When N₆TiVZr₄ [No. 156] is calculated with DFT (r2SCAN), the formation energy is -1.76 eV/atom.

When CaRh3SiGe [P-6m2] is calculated with N12, the formation energy is -0.84 eV/atom.

We ran DFT (PBEsol) on Ga₃O₈ScZn₂ [No. 166] and found that its formation energy is -2.12 eV/atom.

We ran hybrid DFT (HSE06) on N₄YZr₃ [No. 221] (remark: doubtful: it includes the strain energy of another functional's geometry) and found that its formation energy is -1.82 eV/atom.